Compound; Space group; Functional; Remark; Formation energy [eV/atom]
Ni5GeS2; I4/mmm; LDA; doubtful: it includes the strain energy of another functional's geometry; -0.43